Simulation summary

compound & symmetry & case & theory & remark & result \\
\hline
diamond cubic elemental silicon & Fd3̄m, #227 & pair made of a substitutional gallium atom and a substitutional gallium atom, charge -1, spin 1/2, about D3d symmetry, nucleus: Ga with 3 Si at 2.38 Å and 1 Ga at 2.59 Å, part of the defect and with the most spin, mean of 2 alike & HSE & - & atomic spin population (Voronoi partitioning) 0.256 electrons; Ns↑ − Ns↓ in the atom's PAW sphere 0.008 electrons; net p-electron spin within the atom's projector augmented-wave sphere 0.204 electrons; d contribution to the site's PAW-sphere spin magnetisation 0.011 electrons \\
4H-SiC & P63mc & interstitial Fe, 4H polytype, charge 0, spin 1, about C3v symmetry, nucleus: Si with 4 C at 1.84 to 1.88 Å, 3.67 Å from the atom with the most spin & DD-PBE0 on HSE06 geometries & - & atomic spin population (Voronoi partitioning) 0.019 electrons \\
monoclinic HfO2 & P21/c & Sc on Hf's site, charge 0, spin 1/2, about C1 symmetry, nucleus: Hf with 7 O at 2.04 to 2.23 Å, 2.23 Å from the atom with the most spin & r²SCAN on HSE06 geometries & a lower, rearranged state exists & atomic spin population (Voronoi partitioning) -0.012 electrons \\